{"formula": "NaLi3H12Si8O24", "sg": "P1, #1", "xc": "MACE-MPA-0 (machine-learned potential)", "ΔEf [eV per atom]": -2.22}
{"formula": "LiCaBi", "sg": "Pnma, #62", "xc": "HSE12s", "computed direct gap Eg,dir [eV]": 1.048}
{"formula": "CaMgCu", "sg": "Pbcm", "case": "(100) surface, 17.1 Å film", "xc": "GGA-PBEsol", "E_vac − EF [eV]": 2.84}
{"formula": "TlMnSbI6", "sg": "P312, #149", "xc": "SOGGA", "maximum local spin moment [μ_B]": 4.345}